Simulation summary

formula, space group, case, method, remark, result
tetragonal Ir5CuAl4, "P4/mmm, No. 123", -, DFT-r2SCAN, -, atomic volume 13.3 Å3/atom
cubic WRu2Zn, "Fm-3m, No. 225", -, DFT-PBEsol, -, atomic volume 13.9 Å3/atom
tetragonal BaYBi(100) surface, "I4/mmm, No. 139", thickness t = 4.9 Å, DFT-PBEsol, -, calculated bandgap energy 0.00 eV
hexagonal Ta4Cr3, "P6/mmm, No. 191", "neutral vacancy on the Ta sublattice (15-fold site), Cr-rich limit, 28-atom supercell", DFT-HSE06, doubtful: it includes the strain energy of another functional's geometry, formation enthalpy 5.66 eV
Ca3Pd, Pnma, "(010) surface, 9.6 Å film", DFT-PBEsol, -, work function 2.71 eV
tetragonal HfZr3CN3, "P4mm, No. 99", -, r2SCAN+SOC, -, DOS within ~0.2 eV of EF 0.288 states/eV per atom
Ta2WMo2, Fmm2, "(010) surface, 6.8 Å film", DFT-PBEsol, -, work function 4.84 eV
trigonal Zr6Al2P, "P31m, No. 157", "neutral antisite Al on the P sublattice, 54-atom supercell, referenced to the pure elements", DFT-r2SCAN, -, formation enthalpy 3.43 eV
Sr2HfTe4, Pbam, -, DFT-r2SCAN, -, atomic volume 35.3 Å3/atom
CuAl2O4, I41/amd, "C substituting for Al, 1 in 8", DFT-HSE06, -, DOS within ~0.4 eV of EF 0.060 states/eV per atom; spin polarization P close to the Fermi level -67.18 %; net μ_spin per cell 3 Bohr magnetons; highest spin moment of any atom 0.751 Bohr magnetons
NpPd3, Pm-3m, "Zn substituting for Pd, 1 in 24", DFT-r2SCAN, -, DOS within ~0.4 eV of EF 0.739 states/eV per atom; net μ_spin per cell 0.000 Bohr magnetons; highest spin moment of any atom 3.710 Bohr magnetons
rhombohedral SrMgPd2, "R-3m, No. 166", -, DFT-PBEsol, -, DOS within ~0.2 eV of EF 0.406 states/eV per atom; average vF 5.955 10⁵ m/s; G_VRH 25.92 GPa; VRH Young's modulus 65.85 GPa; elastic stiffness coefficient c11 103.0 GPa; elastic stiffness coefficient c12 37.63 GPa
triclinic In6As5Sb, "P-1, No. 2", -, rMS-RPBEl, -, DOS within ~0.4 eV of EF 0.460 states/eV per atom
A15 V3Co, -, "Mn-on-vanadium substitution, 1 of 24 replaced", DFT-r2SCAN, doubtful, length of lattice vector a 4.614 Å; mean dopant–neighbour distance over the 14 closest atoms 2.677 Å; relative change in volume per atom -0.103 %
hexagonal K2UF6 (potassium hexafluorouranate(IV)), "P-62m, No. 189", "(10-10)-oriented surface, thickness t = 11.3 Å", DFT-HSE06, doubtful: it includes the strain energy of another functional's geometry, E_surf 0.29 J/m²
trigonal YGaN2(11-20) surface, "P3m1, No. 156", thickness t = 3.5 Å, rVV10, -, electron affinity 2.36 eV
Ni2InSn2, -, "film with its surfaces parallel to the (100) planes, film thickness ca. 9 Å, Miller indices {100} referred to the underlying tetragonal lattice", DFT-PBEsol, -, calculated bandgap energy 0.00 eV
cubic Nb6CuPb, "Pm-3, No. 200", -, DFT-HSE06, -, atomic volume 17.7 Å3/atom
ScFeSi, -, "film with its surfaces parallel to the (100) planes, ~10 Å thick, indexed on the ordered crystal's axes, outermost Fe replaced by Mn", PBEsol+DMFT, -, largest screened d-shell local moment in the paramagnetic phase 2.941 Bohr magnetons; maximum short-time (τ = 0) d-shell moment 3.201 Bohr magnetons
orthorhombic Cs2KRbMg2Cd2Sb4, "Fmm2, No. 42", -, PBEsol+D3(BJ), doubtful: the gap is so narrow that the bands may be inverted, conduction-band effective mass 0.16 m0
tetragonal HgZnTe2, "I-42d, No. 122", -, vdW-DF-cx, -, calculated width of the largest electronic gap close to EF 0.426 eV; calculated HOMO-LUMO gap 0.426 eV
PdCuGa, -, "film with its surfaces parallel to the (100) planes, ~8 Å thick, outermost Cu replaced by Li", DFT-r2SCAN, -, calculated bandgap energy 0.00 eV
tetragonal Rb2NiF5, "P4/mmm, No. 123", -, HISS, -, calculated width of the largest electronic gap close to EF 3.783 eV; calculated HOMO-LUMO gap 3.783 eV; highest spin moment of any atom 0.914 Bohr magnetons
tetragonal Nb4N5, "I4/m, No. 87", -, DFT-PBEsol, -, formation energy from the elements -1.27 eV atom⁻¹